Computed values

Compound; Symmetry; Method; T_c (anisotropic Eliashberg, r2SCAN) [K]
Pt7TmSb2; I4/mmm, No. 139; anisotropic Eliashberg theory in r2SCAN; 0.0